{"formula": "P42/nmc tetragonal ZrO2, Mn on 6.25% of cation sites, compensating O vacancies on 3.12% of O sites", "case": "fully relaxed, single Zr30Mn2O62 SQS", "xc": "r²SCAN+rVV10", "effective coordination number of Mn": 5.2, "mean bond length of Mn [Å]": 2.141, "effective coordination number of Zr": 6.7, "mean bond length of Zr [Å]": 2.153, "effective coordination number of O": 3.4, "mean bond length of O [Å]": 2.153}
{"formula": "gas-phase dissociation AlMe3(thf)⁺ → AlMe2(thf) + CH3⁺", "case": "thf: tetrahydrofuran", "xc": "ωB97M-V//ωB97X-D3(BJ)", "remark": "not checked against measurements", "dissociation energy at 0 K [eV]": 5.89}
{"formula": "reaction NH* + O* → OH* + N* on Ir(111)", "xc": "rev-vdW-DF2", "remark": "this method missed its lab check", "activation barrier from the separately adsorbed reactants [eV]": 1.56}
{"formula": "titanium nitride", "case": "substitutional Ni on the Ti site", "xc": "DFT-PBEsol", "remark": "not checked against measurements", "relaxation volume [Å³]": 0.8, "slope of the formation energy with tensile biaxial strain in the (001) plane [meV/%]": -23, "slope of the formation energy with tensile strain under uniaxial stress along [100] [meV/%]": -10}
{"formula": "a-Ga-Zn-O (Ga:Zn = 1:1) containing an H_i defect", "case": "Δμ = 0 relative to ½H2, E_F = CBM, sample 2 with 162 atoms", "xc": "DFT-r2SCAN", "remark": "a learned potential made the glass; not checked against measurements; includes a lasting rearrangement of the glass", "formation energy at the most stable site (charge -1, as a hydroxyl beside two trapped electrons) [eV]": -0.13}
{"formula": "unsupported (001) nanosheet comprising 6 cationic layers of m-Hf0.5Zr0.5O2 (P21/c)", "case": "27 Å² in-plane cell with alternate Hf and Zr layers, 2 O removed and 2 NH substituted at each of the two surfaces", "xc": "HSE06 on r²SCAN+rVV10 geometries", "remark": "this method missed its lab check; sensitive to the arrangement of H; the k-mesh can miss a band edge", "ionisation energy (from the bulk band edge, face with the higher vacuum level) [eV]": 6.87, "ionisation energy (from the bulk band edge, face with the lower vacuum level) [eV]": 6.43}
{"formula": "reaction Ni(CH3N(CH3)CH2C(CH3)O)(dmap)* → Ni(dmap)* + CH3N(CH3)CH2C(CH3)O* on Ni-terminated δ-Ni2Si(100) (axes b < a < c)", "case": "dmap: 1-dimethylamino-2-propoxide", "xc": "harmonic transition-state theory on r²SCAN+rVV10//rev-vdW-DF2", "remark": "the same calculation in rev-vdW-DF2 missed its lab check on barriers; the surface itself rearranges; the barrier may be too low, as DFT didn't follow the whole path; the barrier may be far too high, as the path may not begin at the reactant's lowest pose", "log10 of the forward rate constant in s⁻¹ (200 °C)": 4.1, "log10 of the forward rate constant in s⁻¹ (300 °C)": 5.6, "log10 of the forward rate constant in s⁻¹ (400 °C)": 6.7, "log10 of the backward rate constant in s⁻¹ (300 °C, per site at unit coverages)": 0.8}
{"formula": "reaction Ru(Me-amd)2(CO)2(g) + 10 N2O(g) → Ru(s) + 6 CO2(g) + 4 HCN(g) + 7 H2(g) + 10 N2(g)", "case": "Me-amd: N,N'-dimethylacetamidinate", "xc": "r²SCAN+rVV10//rev-vdW-DF2", "remark": "this method missed its lab check, putting depositions too far uphill", "electronic reaction energy [eV]": -15.61, "reaction free energy with each gas at 1 bar (200 °C) [eV]": -28.18, "reaction free energy with each gas at 1 bar (300 °C) [eV]": -30.35, "reaction free energy with each gas at 1 bar (400 °C) [eV]": -32.55}